Calculated properties

Formula	Space group	System	Theory	Remark	Result
Hf-Au-Li compound HfAuLi2	F-43m, no. 216	on the lattice of HfAuZn2	r2SCAN	-	density of states within about 0.2 eV of the Fermi energy 1.231 states/eV per atom; average Fermi velocity 1.491 10⁵ m/s
ordered Mg0.25Cd0.75Se	R3m, no. 160	-	MS1	-	theoretical band gap Eg 1.3 eV
YFeB	P4/nmm	-	PBEsol+DMFT	-	max. instantaneous d moment 1.890 μ_B
AlInWO6	P312	-	r2SCAN	without LO-TO splitting	highest Γ-point phonon frequency 849 cm⁻¹